Crystal; Space group; Case; lab value; Functional; Remark; Result
hexagonal CA6; #194; -; -; r²SCAN0; -; net magnetic moment 0.0 μB/atom
LiNbO3-type magnesium metastannate; -; -; -; HSEsol; -; formation energy -2.2 eV/atom
rhombohedral AlPd3Ca2; #166; (0001) facet; -; DFT (r2SCAN); -; work function 2.8 eV
triclinic Mo2Si4O23P4; #2; -; -; r²SCAN+U; -; net magnetic moment 0.0 μB/atom
SrSc2O4; Cmcm; -; -; DFT (r2SCAN); without LO-TO splitting; highest zone-center phonon frequency 667 cm-1
monoclinic Li4Ni3MnP4O16; #6; -; -; r²SCAN+U; -; lowest optical vibration at Γ 109 cm⁻¹
tetragonal Au3Zr5; #123; (103) facet; -; DFT (r2SCAN); perhaps lowered by a distortion; surface energy 1.7 J/m2
SrGe2; Pnma; -; -; TASK; -; theoretical band gap 1.0 eV
MgZn4Te5; I-4; -; -; DD-r²SCANH with spin-orbit coupling; -; theoretical band gap 2.6 eV
monoclinic Ge3SbTe6; #11; -; -; r²SCAN+rVV10; -; "density 6.17 g/cm³; energy above competing phases 97 meV/atom; cohesive energy 2.98 eV/atom; states at Fermi level 0.24 per eV per atom"
tetragonal Be4CdTe5; #119; -; -; DFT (r2SCAN); -; bulk modulus 55 GPa
trigonal Ta2Ti3C4; #164; -; -; DFT (r2SCAN); -; resistivity at 300 K of a square wire 8 nm wide in r2SCAN 41.3 μΩ cm
orthorhombic GaInSeS2; #36; -; -; DD-r²SCANH with spin-orbit coupling; -; excess of the least direct gap over the band gap by DD-r2SCANH 0.10 eV
orthorhombic Ga2Mg4Sr; #65; -; -; Meep, on r²SCAN; -; "wire-grid extinction ratio at 193 nm 0.7 dB; wire-grid transmittance at 193 nm 19 %"
cubic neodymia; -; -; Nd2O3 (P-3m1): static permittivity 19.7 (293 K, at 0.5 to 1.5 MHz); r²SCANh; -; static dielectric constant 14
monoclinic Au3LaSi2; #12; (311) facet; -; DFT (r2SCAN); -; work function 4.3 eV
double perovskite RuNiDy2O6; -; -; -; DFT (r2SCAN); 4f moments left out; net magnetic moment 0.0 μB/atom
L21 InHfAu2; -; (110) facet; -; DFT (r2SCAN); -; work function 4.6 eV
orthorhombic MgYO; #64; -; -; DFT (r2SCAN); -; "width of the clear window above the lowest plasmon 0.15 eV; width of the hyperbolic range of photon energy 1.29 eV; chroma C* 1; lightness L* 87; redness a* 0.00; yellowness b* 0.0"
tetragonal SnPbCa2Te4; #123; -; -; r²SCAN+rVV10; -; net magnetic moment 0.0 μB/atom
tetragonal Ga2AgNaO4; #82; -; -; DFT (r2SCAN); -; formation energy -1.7 eV/atom
triclinic In2TeS5; #1; -; -; hybrid DFT (HSE06); -; theoretical least direct gap 2.72 eV
rhombohedral Hf3Y5N8; #166; -; -; DFT (r2SCAN); -; "density 8.54 g/cm³; energy above competing phases 7 meV/atom; cohesive energy 6.85 eV/atom; states at Fermi level 0.20 per eV per atom"
orthorhombic disilicon dinitride oxide; #36; -; -; Boltzmann equation in r²SCAN; -; "share of the lattice thermal conductivity that is tunnelling between modes at 300 K by the Boltzmann equation in r2SCAN 0.23 %; ratio of the best direction's lattice thermal conductivity to the worst's at 300 K by the Boltzmann equation in r2SCAN 1.30; lattice thermal conductivity in its worst direction at 300 K by the Boltzmann equation in r2SCAN 76.42 W/(m K); mean width of the phonons, as a share of their frequency, at 300 K by the Boltzmann equation in r2SCAN 0.35 %; mean lattice thermal conductivity at 300 K by the Boltzmann equation in r2SCAN 90.91 W/(m K); mean lattice thermal conductivity in r2SCAN at 300 K in grains of 20 nm 15.37 W/(m K)"